DFT results

formula & theory & remark & ⟨CN_cation⟩ & mean bond length ⟨d⟩ [Å] & formation energy per atom [eV per atom] \\
\hline
amorphous Nb87Zr13 oxide & r2SCAN+rVV10 & a learned potential made the glass & 5.66 & 1.974 & -2.93 \\
(Nb₂O₅)₀.₉(Al₂O₃)₀.₁ glass & r2SCAN+rVV10 & a learned potential made the glass & 5.42 & 1.935 & -2.86 \\
(Nb₂O₅)₀.₇₇(SiO₂)₀.₂₃ glass & r2SCAN+rVV10 & a learned potential made the glass & 5.27 & 1.915 & -2.83 \\
(Nb₂O₅)₀.₆₆(Ta₂O₅)₀.₃₄ glass & r2SCAN+rVV10 & a learned potential made the glass & 5.55 & 1.954 & -2.90 \\